First-principles data

crystal & case & theory & Ga-Sb Wiberg bond order (bond to the leaving group) & intrinsic atomic orbital charge on the central Ga [e] & intrinsic atomic orbital charge on the leaving Sb [e] & Ga-Br Wiberg bond order (forming bond) \\
\hline
the first transition state in the aqueous cleavage of the Ga-Sb bond of Ga(OH)2(H2O)-SbH2 (a cluster model of GaSb) by HBr & 3 further explicit waters, etchant at 1 mol/L, its parts already together, a path on which the metal first binds the new group; at this point: Ga-Br forms & ωB97M-V/SMD//B3LYP-D4 & 1 & 0.87 & 0.19 & 0.29 \\